First-principles data

According to a mean-field microkinetic model on optB88-vdW//rev-vdW-DF2 (worse than guessing on published processes), thermal ALD of iridium from cyclopentadienylbis(ethylene)iridium(I) and O2 on Ir(211) (doses: 10 Pa for 2 s then 100 Pa for 10 s, with 5 s purges) (remark: this model missed its lab check; every site acts as a step edge in the model; the precursor already loosens a ligand as it lands; the model has no sink for the precursor's carbon, so any that stays limits growth; self-limited growth; the outcome rests on a by-product's vapour pressure, which is very unsure) has a net Ir growth per cycle at 400 °C of 2.5 atoms/nm².